First-principles data

PET-OMat-S (machine-learned potential) run on TlInS2 in I4/mcm finished: relative energy E_rel (reference: R-3m structure) = 0.10 meV atom⁻¹